Computed values

r2SCAN with semicore states run on amorphous indium gallium zinc oxide with an atomic ratio of In:Ga:Zn = 5:1:6, In atom (bonded to 6 O at 2.07 to 2.34 Å), defect-free, melt-quenched sample 7 (remark: such values missed their lab check, which had only other elements; a learned potential made the glass) finished: ¹¹⁵In nuclear quadrupole coupling constant (C_Q) = 212 MHz
LAK on r2SCAN geometries run on amorphous indium gallium zinc oxide with an atomic ratio of In:Ga:Zn = 3:1:1, In atom (with a share of the trapped electrons; neighbours O at 2.14, 2.14 and 2.17 Å; nearest metal Ga at 2.65 Å; 1.52 Å from the defect) at an O vacancy (charge 0; the missing O was bonded to 1 In and 2 Ga; nearest metals In at 1.5 Å, Ga at 1.6 Å, Ga at 2.4 Å, Zn at 2.7 Å and In at 3.4 Å) (remark: such values missed their lab check, which had only other elements; a learned potential made the glass) finished: ¹¹⁵In nuclear quadrupole coupling constant (C_Q) = -381 MHz, quadrupolar asymmetry parameter ηQ = 0.68
DFT-r2SCAN run on amorphous In-Ga oxide (In:Ga = 2:1), In atom (bonded to 6 O; 3.78 Å from the defect) at an O vacancy (charge 0; the missing O was bonded to 1 In and 2 Ga; nearest metals Ga at 1.7 Å, Ga at 2.0 Å, In at 2.4 Å, In at 2.9 Å and Ga at 3.7 Å) (remark: such values missed their lab check, which had only other elements; a learned potential made the glass; it may ionize in a larger cell) finished: ¹¹⁵In nuclear quadrupole coupling constant (C_Q) = 219 MHz, quadrupolar asymmetry parameter ηQ = 0.82
r2SCAN with semicore states run on amorphous In2O3, In atom (bonded to 5 O at 2.03 to 2.18 Å), defect-free, quenched sample 6 (remark: such values missed their lab check, which had only other elements; a learned potential made the glass) finished: ¹¹⁵In nuclear quadrupole coupling constant (C_Q) = 100 MHz
LAK on r2SCAN geometries run on amorphous indium gallium zinc oxide with an atomic ratio of In:Ga:Zn = 2:3:1, In atom (bonded to 5 O at 2.09 to 2.24 Å), defect-free, melt-quenched sample 8 (remark: such values missed their lab check, which had only other elements; a learned potential made the glass) finished: ¹¹⁵In nuclear quadrupole coupling constant (C_Q) = 166 MHz
DFT-r2SCAN run on amorphous indium-zinc oxide (5:1 In:Zn), In atom (bonded to 5 O; 3.31 Å from the defect) at an O vacancy holding one H (charge +1; as H on metal; the missing O was bonded to 2 In and 1 Zn; nearest metals Zn at 1.9 Å, In at 2.2 Å, In at 2.5 Å, Zn at 3.2 Å and In at 3.2 Å) (remark: such values missed their lab check, which had only other elements; a learned potential made the glass; the sign means little, as η is near 1) finished: ¹¹⁵In nuclear quadrupole coupling constant (C_Q) = 170 MHz, quadrupolar asymmetry parameter ηQ = 0.93
DFT-r2SCAN run on amorphous indium gallium zinc oxide with an atomic ratio of In:Ga:Zn = 2:1:1, In atom (bonded to 6 O; 3.75 Å from the defect) at an O vacancy (charge +2; the missing O was bonded to 3 In and 1 Zn; nearest metals In at 2.2 Å, In at 2.4 Å, In at 2.4 Å, Zn at 2.9 Å and Ga at 3.5 Å) (remark: such values missed their lab check, which had only other elements; a learned potential made the glass; includes a lasting rearrangement of the glass) finished: ¹¹⁵In nuclear quadrupole coupling constant (C_Q) = 83 MHz, quadrupolar asymmetry parameter ηQ = 0.45
DFT-r2SCAN run on amorphous indium-zinc oxide (1:1 In:Zn), In atom (bonded to 6 O; 3.57 Å from the defect) at an O vacancy (charge 0; the missing O was bonded to 2 In and 2 Zn; nearest metals In at 1.4 Å, Zn at 1.7 Å, In at 2.6 Å, Zn at 2.7 Å and Zn at 3.0 Å) (remark: such values missed their lab check, which had only other elements; a learned potential made the glass; it may ionize in a larger cell) finished: ¹¹⁵In nuclear quadrupole coupling constant (C_Q) = -182 MHz, quadrupolar asymmetry parameter ηQ = 0.80
HSE06 on r2SCAN geometries run on InGaZnO4 with an amorphous structure, In atom (bonded to 5 O; 3.58 Å from the defect) at an O vacancy holding one H (charge -1; as H on metal; the missing O was bonded to 3 In and 1 Zn; nearest metals In at 1.7 Å, Zn at 1.7 Å, In at 2.1 Å, In at 2.5 Å and Ga at 3.6 Å) (remark: such values missed their lab check, which had only other elements; a learned potential made the glass; it may ionize in a larger cell; metals trap two of the electrons, and in HSE06 such forms are almost never as stable as charge +1) finished: ¹¹⁵In nuclear quadrupole coupling constant (C_Q) = 229 MHz
DFT-r2SCAN run on amorphous indium-zinc oxide (1:3 In:Zn), In atom (bonded to 6 O; 3.99 Å from the defect) at an O vacancy holding two H (charge 0; as two H on metals; the missing O was bonded to 3 In and 1 Zn; nearest metals In at 1.7 Å, Zn at 2.3 Å, In at 2.4 Å, In at 2.7 Å and In at 3.6 Å) (remark: such values missed their lab check, which had only other elements; a learned potential made the glass) finished: ¹¹⁵In nuclear quadrupole coupling constant (C_Q) = -170 MHz, quadrupolar asymmetry parameter ηQ = 0.57
DFT-r2SCAN run on amorphous indium-zinc oxide (2:1 In:Zn), In atom (bonded to 5 O; to 6 O without the defect; 2.48 Å from the defect) at an O vacancy holding one H (charge -1; as H on metal; the missing O was bonded to 3 In; nearest metals In at 1.7 Å, In at 2.3 Å, In at 2.5 Å, In at 3.0 Å and In at 3.0 Å) (remark: such values missed their lab check, which had only other elements; a learned potential made the glass; the structure isn't a minimum in HSE06; it may ionize in a larger cell; metals trap two of the electrons, and in HSE06 such forms are almost never as stable as charge +1) finished: ¹¹⁵In nuclear quadrupole coupling constant (C_Q) = -302 MHz, quadrupolar asymmetry parameter ηQ = 0.80
DFT-r2SCAN run on amorphous indium-zinc oxide (1:5 In:Zn), In atom (bonded to 5 O; 2.71 Å from the defect) at an O vacancy (charge +2; the missing O was bonded to 1 In and 3 Zn; nearest metals Zn at 1.7 Å, Zn at 1.9 Å, Zn at 2.5 Å, In at 2.7 Å and Zn at 3.3 Å) (remark: such values missed their lab check, which had only other elements; a learned potential made the glass; includes a lasting rearrangement of the glass) finished: ¹¹⁵In nuclear quadrupole coupling constant (C_Q) = -243 MHz, quadrupolar asymmetry parameter ηQ = 0.71
DFT-r2SCAN run on amorphous indium-zinc oxide (1:2 In:Zn), In atom (bonded to 6 O; 3.80 Å from the defect) at an O vacancy holding one H (charge +1; as H on metal; the missing O was bonded to 2 In and 2 Zn; nearest metals Zn at 1.9 Å, In at 2.1 Å, In at 2.2 Å, Zn at 2.7 Å and Zn at 3.4 Å) (remark: such values missed their lab check, which had only other elements; a learned potential made the glass; includes a lasting rearrangement of the glass) finished: ¹¹⁵In nuclear quadrupole coupling constant (C_Q) = -170 MHz, quadrupolar asymmetry parameter ηQ = 0.81
DFT-r2SCAN run on amorphous In-Ga-Zn oxide (In:Ga:Zn = 10:1:1), In atom (bonded to 6 O; 3.16 Å from the defect) at interstitial H (charge -1; as a hydroxyl; nearest metals Ga at 2.4 Å, In at 2.6 Å, In at 2.7 Å, In at 2.7 Å and In at 3.2 Å) (remark: such values missed their lab check, which had only other elements; a learned potential made the glass; metals trap two of the electrons, and in HSE06 such forms are almost never as stable as charge +1; includes a lasting rearrangement of the glass) finished: ¹¹⁵In nuclear quadrupole coupling constant (C_Q) = -136 MHz, quadrupolar asymmetry parameter ηQ = 0.62
DFT-r2SCAN run on amorphous indium gallium zinc oxide with an atomic ratio of In:Ga:Zn = 3:2:1, In atom (bonded to 6 O; 3.74 Å from the defect) at interstitial H (charge +1; as a hydroxyl; nearest metals Ga at 2.4 Å, Zn at 2.4 Å, Zn at 2.6 Å, In at 2.6 Å and In at 2.7 Å) (remark: such values missed their lab check, which had only other elements; a learned potential made the glass) finished: ¹¹⁵In nuclear quadrupole coupling constant (C_Q) = -170 MHz, quadrupolar asymmetry parameter ηQ = 0.68
LAK on r2SCAN geometries run on amorphous In-Ga oxide (In:Ga = 3:1), In atom (bonded to 5 O at 2.10 to 2.23 Å), defect-free, quenched sample 7 (remark: such values missed their lab check, which had only other elements; a learned potential made the glass) finished: ¹¹⁵In nuclear quadrupole coupling constant (C_Q) = 183 MHz
LAK on r2SCAN geometries run on amorphous indium gallium zinc oxide with an atomic ratio of In:Ga:Zn = 3:1:2, In atom (bonded to 6 O; 2.83 Å from the defect) at interstitial H (charge -1; as H on metal; nearest metals Zn at 1.7 Å, In at 1.8 Å, In at 2.8 Å, In at 2.8 Å and Ga at 3.4 Å) (remark: such values missed their lab check, which had only other elements; a learned potential made the glass; usually not the lowest form at this charge) finished: ¹¹⁵In nuclear quadrupole coupling constant (C_Q) = -209 MHz
r2SCAN with semicore states run on amorphous In-Ga-Zn oxide (In:Ga:Zn = 5:1:3), In atom (bonded to 6 O at 2.11 to 2.51 Å), defect-free, quenched sample 6 (remark: such values missed their lab check, which had only other elements; a learned potential made the glass; the sign means little, as η is near 1) finished: ¹¹⁵In nuclear quadrupole coupling constant (C_Q) = 224 MHz
LAK on r2SCAN geometries run on amorphous indium gallium zinc oxide with an atomic ratio of In:Ga:Zn = 1:4:1, In atom (bonded to 6 O at 2.11 to 2.28 Å), defect-free, melt-quenched sample 8 (remark: such values missed their lab check, which had only other elements; a learned potential made the glass; the sign means little, as η is near 1) finished: ¹¹⁵In nuclear quadrupole coupling constant (C_Q) = 153 MHz
LAK on r2SCAN geometries run on amorphous In-Ga-Zn oxide (In:Ga:Zn = 4:1:1), In atom (bonded to 6 O at 2.09 to 2.24 Å), defect-free, quenched sample 6 (remark: such values missed their lab check, which had only other elements; a learned potential made the glass) finished: ¹¹⁵In nuclear quadrupole coupling constant (C_Q) = 76 MHz
LAK on r2SCAN geometries run on amorphous indium-gallium oxide (1:1 In:Ga), In atom (with a share of the trapped electrons; neighbours O at 2.07, 2.14, 2.15 and 2.61 Å; nearest metal Ga at 2.65 Å; 1.69 Å from the defect) at an O vacancy with one H 3.2 Å away (charge -1; as H on metal; the missing O was bonded to 1 In and 2 Ga; the metals nearest to the vacant site are In at 1.7 Å, Ga at 1.7 Å, Ga at 2.2 Å, Ga at 2.6 Å and Ga at 3.5 Å) (remark: such values missed their lab check, which had only other elements; a learned potential made the glass; metals trap two of the electrons, and in HSE06 such forms are almost never as stable as charge +1; includes a lasting rearrangement of the glass) finished: ¹¹⁵In nuclear quadrupole coupling constant (C_Q) = -242 MHz, quadrupolar asymmetry parameter ηQ = 0.34
LAK on r2SCAN geometries run on amorphous In-Ga oxide (In:Ga = 1:5), In atom (bonded to 5 O; to 4 O without the defect; 3.83 Å from the defect) at interstitial H (charge -1; as H on metal; nearest metals Ga at 1.5 Å, In at 2.5 Å, Ga at 2.8 Å, Ga at 2.9 Å and Ga at 3.2 Å) (remark: such values missed their lab check, which had only other elements; a learned potential made the glass; usually not the lowest form at this charge) finished: ¹¹⁵In nuclear quadrupole coupling constant (C_Q) = -187 MHz